Computed values

According to HSE06 ΔSCF on r²SCAN+rVV10 geometries, a surface Si atom (bonded to H and 2 Si, and to Br of the adsorbate; 1.6 Å below the adsorbate-free surface's top heavy atom) beside reacted Br2 (split into 2 × Br (on Si)) on Si(100)-(2×1), with one OH and one H on each dimer, and every OH on the same side of the row (coverage 0.85 per nm²) (remark: its lab check passed, but had no case like this; the surface is metastable, as it has a lower form; other products may be lower) has a Si 2p3/2 core-level binding energy (CLBE, from the surface's pre-adsorption vacuum level, aligned to one measured peak) of 104.80 eV and a Si 2p3/2 CLS relative to the substrate component of 1.12 eV.